Q: What does a collision-limit estimate on ωB97M(2)//PBE0-D3(BJ) give for the gas-phase reaction Y(NMe2)3 → Y(NMe2)2 + NMe2 (remark: not checked against measurements)?
A: The log10 k∞ (s⁻¹), upper bound, 200 °C is -17.8, the log10 k∞ (s⁻¹), upper bound, 300 °C is -11.3 and the log10 k∞ (s⁻¹), upper bound, 400 °C is -6.7.

Q: What does a collision-limit estimate on PBE0-D3(BJ) give for the gas-phase reaction InCl(OH)2 → In(OH)2 + Cl (remark: not checked against measurements)?
A: The log10 k∞ (s⁻¹), upper bound, 200 °C is -23.2, the log10 k∞ (s⁻¹), upper bound, 300 °C is -16.2 and the log10 k∞ (s⁻¹), upper bound, 400 °C is -11.3.

Task: estimate the a collision-limit estimate on r2SCAN-D4//PBE0-D3(BJ) result for the gas-phase reaction [V(OH)4]2 → 2 V(OH)4 (remark: not checked against measurements; a ground state's spin is unsure).
Answer: log10 k∞ (s⁻¹), upper bound, 200 °C 9.6, log10 k∞ (s⁻¹), upper bound, 300 °C 11.5 and log10 k∞ (s⁻¹), upper bound, 400 °C 12.9

Task: estimate the a collision-limit estimate on ωB97M-V//PBE0-D3(BJ) result for the gas-phase reaction LaBr2 → LaBr + Br (remark: not checked against measurements; spin-contaminated; a ground state's spin is unsure).
Answer: log10 k∞ (s⁻¹), upper bound, 200 °C -32.7, log10 k∞ (s⁻¹), upper bound, 300 °C -24.4 and log10 k∞ (s⁻¹), upper bound, 400 °C -18.5

Q: What does a collision-limit estimate on r2SCAN-D4//PBE0-D3(BJ) give for the gas-phase reaction Co(acac)(C4H6) → Co(acac) + butadiene (C4H6: butadiene, acac: acetylacetonato) (remark: not checked against measurements; a ground state's spin is unsure)?
A: The log10 k∞ (s⁻¹), upper bound, 200 °C is -5.9, the log10 k∞ (s⁻¹), upper bound, 300 °C is -1.5 and the log10 k∞ (s⁻¹), upper bound, 400 °C is 1.6.

Task: estimate the a collision-limit estimate on ωB97M-V//PBE0-D3(BJ) result for the gas-phase reaction Ir(acac)(CO)2 → Ir(CO)2 + acac (acac: acetylacetonato) (remark: not checked against measurements; spin-orbit coupling is treated only roughly).
Answer: log10 k∞ (s⁻¹), upper bound, 200 °C -25.5, log10 k∞ (s⁻¹), upper bound, 300 °C -17.4 and log10 k∞ (s⁻¹), upper bound, 400 °C -11.8

Task: estimate the a collision-limit estimate on PBE0-D3(BJ) result for the gas-phase reaction ScCp2(NHtBu) → ScCp2 + NHtBu (remark: not checked against measurements).
Answer: log10 k∞ (s⁻¹), upper bound, 200 °C -15.9, log10 k∞ (s⁻¹), upper bound, 300 °C -9.5 and log10 k∞ (s⁻¹), upper bound, 400 °C -5.0

Q: What does a collision-limit estimate on CCSD(T)//PBE0-D3(BJ) give for the gas-phase reaction Cr(CO)5(py) → Cr(CO)5 + pyridine (py: pyridine) (remark: not checked against measurements)?
A: The log10 k∞ (s⁻¹), upper bound, 200 °C is 2.4, the log10 k∞ (s⁻¹), upper bound, 300 °C is 5.4 and the log10 k∞ (s⁻¹), upper bound, 400 °C is 7.4.

Q: What does a collision-limit estimate on PBE0-D3(BJ) give for the gas-phase reaction [Al(OtBu)3]2 → 2 Al(OtBu)3 (remark: not checked against measurements)?
A: The log10 k∞ (s⁻¹), upper bound, 200 °C is -9.7, the log10 k∞ (s⁻¹), upper bound, 300 °C is -4.4 and the log10 k∞ (s⁻¹), upper bound, 400 °C is -0.6.

Task: estimate the a collision-limit estimate on PBE0-D3(BJ) result for the gas-phase reaction SbCl3(NMe3) → SbCl3 + NMe3 (remark: not checked against measurements).
Answer: log10 k∞ (s⁻¹), upper bound, 200 °C 11.5 and log10 k∞ (s⁻¹), upper bound, 300 °C 12.6

Q: What does a collision-limit estimate on CCSD(T)//PBE0-D3(BJ) give for the gas-phase reaction Hf(iPr)4 → Hf(iPr)3 + iPr (remark: not checked against measurements)?
A: The log10 k∞ (s⁻¹), upper bound, 200 °C is -13.6, the log10 k∞ (s⁻¹), upper bound, 300 °C is -7.6 and the log10 k∞ (s⁻¹), upper bound, 400 °C is -3.4.

Q: What does a collision-limit estimate on r2SCAN-D4//PBE0-D3(BJ) give for the gas-phase reaction SiH3(CH2SiMe3) → SiH3 + CH2SiMe3 (remark: not checked against measurements)?
A: The log10 k∞ (s⁻¹), upper bound, 200 °C is -18.2, the log10 k∞ (s⁻¹), upper bound, 300 °C is -11.6 and the log10 k∞ (s⁻¹), upper bound, 400 °C is -7.1.

Q: What does a collision-limit estimate on PBE0-D3(BJ) give for the gas-phase reaction [CaMe2]2 → 2 CaMe2 (remark: not checked against measurements)?
A: The log10 k∞ (s⁻¹), upper bound, 200 °C is -5.0, the log10 k∞ (s⁻¹), upper bound, 300 °C is -0.9 and the log10 k∞ (s⁻¹), upper bound, 400 °C is 1.9.

Task: estimate the a collision-limit estimate on PBE0-D3(BJ) result for the gas-phase reaction TiF4(OMe2) → TiF4 + Me2O (remark: not checked against measurements; at the collision or kT/h limit).
Answer: log10 k∞ (s⁻¹), upper bound, 400 °C 13.1

Q: What does a collision-limit estimate on r2SCAN-D4//PBE0-D3(BJ) give for the gas-phase reaction SbH2Ph → SbH2 + Ph (remark: not checked against measurements)?
A: The log10 k∞ (s⁻¹), upper bound, 200 °C is -10.1, the log10 k∞ (s⁻¹), upper bound, 300 °C is -5.3 and the log10 k∞ (s⁻¹), upper bound, 400 °C is -1.9.

Q: What does a collision-limit estimate on r2SCAN-D4//PBE0-D3(BJ) give for the gas-phase reaction Si(OMe)3(Me-amd) → Si(OMe)3 + Me-amd (Me-amd: N,N'-dimethylacetamidinato) (remark: not checked against measurements)?
A: The log10 k∞ (s⁻¹), upper bound, 200 °C is -22.7, the log10 k∞ (s⁻¹), upper bound, 300 °C is -15.1 and the log10 k∞ (s⁻¹), upper bound, 400 °C is -9.8.

Task: estimate the a collision-limit estimate on ωB97M(2)//PBE0-D3(BJ) result for the gas-phase reaction [InI]2 → 2 InI (remark: not checked against measurements).
Answer: log10 k∞ (s⁻¹), upper bound, 200 °C 7.6, log10 k∞ (s⁻¹), upper bound, 300 °C 9.2 and log10 k∞ (s⁻¹), upper bound, 400 °C 10.3

Task: estimate the a collision-limit estimate on r2SCAN-D4//PBE0-D3(BJ) result for the gas-phase reaction CoCl2(tmeda) → CoCl2 + tmeda (tmeda: tetramethylethylenediamine) (remark: not checked against measurements).
Answer: log10 k∞ (s⁻¹), upper bound, 200 °C -4.4, log10 k∞ (s⁻¹), upper bound, 300 °C -0.4 and log10 k∞ (s⁻¹), upper bound, 400 °C 2.4

Q: What does a collision-limit estimate on ωB97M(2)//PBE0-D3(BJ) give for the gas-phase reaction Hf(OMe)4(thf) → Hf(OMe)4 + THF (thf: tetrahydrofuran) (remark: not checked against measurements)?
A: The log10 k∞ (s⁻¹), upper bound, 200 °C is 12.2.

Q: What does a collision-limit estimate on r2SCAN-D4//PBE0-D3(BJ) give for the gas-phase reaction Sb(vinyl)3 → Sb(vinyl)2 + vinyl (remark: not checked against measurements)?
A: The log10 k∞ (s⁻¹), upper bound, 200 °C is -7.3, the log10 k∞ (s⁻¹), upper bound, 300 °C is -2.7 and the log10 k∞ (s⁻¹), upper bound, 400 °C is 0.4.

Task: estimate the a collision-limit estimate on ωB97M-V//PBE0-D3(BJ) result for the gas-phase reaction TeHCl → TeH + Cl (remark: not checked against measurements; spin-orbit coupling is treated only roughly).
Answer: log10 k∞ (s⁻¹), upper bound, 200 °C -11.6, log10 k∞ (s⁻¹), upper bound, 300 °C -6.9 and log10 k∞ (s⁻¹), upper bound, 400 °C -3.6

Task: estimate the a collision-limit estimate on ωB97M-V//PBE0-D3(BJ) result for the gas-phase reaction [Al(iBu)3]2 → 2 Al(iBu)3 (remark: not checked against measurements).
Answer: log10 k∞ (s⁻¹), upper bound, 200 °C 12.8

Task: estimate the a collision-limit estimate on PBE0-D3(BJ) result for the gas-phase reaction MoCl5(NMe2) → MoCl5 + NMe2 (remark: not checked against measurements).
Answer: log10 k∞ (s⁻¹), upper bound, 200 °C 5.2, log10 k∞ (s⁻¹), upper bound, 300 °C 7.7 and log10 k∞ (s⁻¹), upper bound, 400 °C 9.4

Task: estimate the a collision-limit estimate on ωB97M(2)//PBE0-D3(BJ) result for the gas-phase reaction [Rh(CO)4]2 → 2 Rh(CO)4 (remark: not checked against measurements; far from the other functionals; the dimer is a loose pair).
Answer: log10 k∞ (s⁻¹), upper bound, 200 °C -1.9, log10 k∞ (s⁻¹), upper bound, 300 °C 2.0 and log10 k∞ (s⁻¹), upper bound, 400 °C 4.7

Task: estimate the a collision-limit estimate on r2SCAN-D4//PBE0-D3(BJ) result for the gas-phase reaction Sc(SiMe3)Cl2 → ScCl2 + SiMe3 (remark: not checked against measurements).
Answer: log10 k∞ (s⁻¹), upper bound, 200 °C -4.1, log10 k∞ (s⁻¹), upper bound, 300 °C -0.2 and log10 k∞ (s⁻¹), upper bound, 400 °C 2.6

Task: estimate the a collision-limit estimate on r2SCAN-D4//PBE0-D3(BJ) result for the gas-phase reaction InMeF2 → InF2 + Me (remark: not checked against measurements).
Answer: log10 k∞ (s⁻¹), upper bound, 200 °C -8.4, log10 k∞ (s⁻¹), upper bound, 300 °C -3.7 and log10 k∞ (s⁻¹), upper bound, 400 °C -0.5

Task: estimate the a collision-limit estimate on PBE0-D3(BJ) result for the gas-phase reaction Si(NEt2)4 → Si(NEt2)3 + NEt2 (remark: not checked against measurements).
Answer: log10 k∞ (s⁻¹), upper bound, 200 °C -19.7, log10 k∞ (s⁻¹), upper bound, 300 °C -12.4 and log10 k∞ (s⁻¹), upper bound, 400 °C -7.4

Q: What does a collision-limit estimate on r2SCAN-D4//PBE0-D3(BJ) give for the gas-phase reaction AlH2(NHMe) → AlH2 + NHMe (remark: not checked against measurements)?
A: The log10 k∞ (s⁻¹), upper bound, 200 °C is -25.3, the log10 k∞ (s⁻¹), upper bound, 300 °C is -17.6 and the log10 k∞ (s⁻¹), upper bound, 400 °C is -12.3.

Task: estimate the a collision-limit estimate on r2SCAN-D4//PBE0-D3(BJ) result for the gas-phase reaction SbMe2(OSiMe3) → SbMe2 + OSiMe3 (remark: not checked against measurements).
Answer: log10 k∞ (s⁻¹), upper bound, 200 °C -18.8, log10 k∞ (s⁻¹), upper bound, 300 °C -12.1 and log10 k∞ (s⁻¹), upper bound, 400 °C -7.5

Task: estimate the a collision-limit estimate on r2SCAN-D4//PBE0-D3(BJ) result for the gas-phase reaction CuCp(CO) → CuCp + CO (remark: not checked against measurements).
Answer: log10 k∞ (s⁻¹), upper bound, 200 °C -10.4, log10 k∞ (s⁻¹), upper bound, 300 °C -5.5 and log10 k∞ (s⁻¹), upper bound, 400 °C -2.0

Task: estimate the a collision-limit estimate on r2SCAN-D4//PBE0-D3(BJ) result for the gas-phase reaction HfCl3(OH) → HfCl3 + OH (remark: not checked against measurements).
Answer: log10 k∞ (s⁻¹), upper bound, 200 °C -42.7, log10 k∞ (s⁻¹), upper bound, 300 °C -32.3 and log10 k∞ (s⁻¹), upper bound, 400 °C -25.0

Q: What does a collision-limit estimate on ωB97M-V//PBE0-D3(BJ) give for the gas-phase reaction In(allyl)Me2 → InMe2 + allyl (remark: not checked against measurements)?
A: The log10 k∞ (s⁻¹), upper bound, 200 °C is -4.3, the log10 k∞ (s⁻¹), upper bound, 300 °C is -0.3 and the log10 k∞ (s⁻¹), upper bound, 400 °C is 2.5.